Simulation summary

compound & case & functional & remark & bare-surface work function Φ0 [eV] \\
\hline
bare Mo(110) & ordered monolayer of the carboxylic acid C5H10O2 (R-COOH → RCOO* + ½ H2, R = butyl), 4.77 molecules per nm², 1 per cell & optB88-vdW on rev-vdW-DF2 geometries & not checked against measurements; noisy by about 0.05 eV & 4.84 \\
bare W(110) & ordered monolayer of the carboxylic acid C9H18O2 (R-COOH → RCOO* + ½ H2, R = octyl), 4.04 molecules per nm², 2 per cell & r2SCAN+rVV10 on rev-vdW-DF2 geometries & not checked against measurements & 5.01 \\
pristine (111) facet of Cu & ordered monolayer of the phosphonic acid C11H23O3P (R-PO(OH)2 → RPO3H* + ½ H2, R = undec-10-enyl), 4.55 molecules per nm², 1 per cell & optB88-vdW on rev-vdW-DF2 geometries & not checked against measurements; noisy by about 0.05 eV & 5.06 \\
unmodified TiN (100) surface & ordered monolayer of the thiol C12H10S (R-SH → RS* + ½ H2, R = biphenyl-4-yl), 3.2 molecules per nm², 2 per cell & optB88-vdW on rev-vdW-DF2 geometries & not checked against measurements; noisy by about 0.05 eV & 3.19 \\